Simulation summary

When an ultrathin sheet of In2TeSe (P63mc) (1L) is calculated with HSE06+D3, the mean nearest-neighbor separation is 2.739 Å, the thickness d from the bottommost to the topmost atom is 5.405 Å and the a-axis lattice constant is 4.173 Å.
When Ba2SrIn2As4 (C2/m) is calculated with MACE-MPA-0+D3(BJ) (machine-learned potential), the atomic volume is 29.5 Å³ per atom.
When zirconium titanium silicide (ZrTi2Si2) (P4/mbm) is calculated with DFT-PBEsol, the density of states within about 0.4 eV of the Fermi energy is 0.710 states/eV per atom and the energy relative to the composition-weighted average of Ti3Si2 and Zr3Si2 in their P4/mbm forms is 52.86 meV/atom.
When the Mn-Au-Cd-Ag compound MnAu6CdAg (Cm) is calculated with PET-OMat-S (machine-learned potential), the atomic volume is 17.8 Å³ per atom.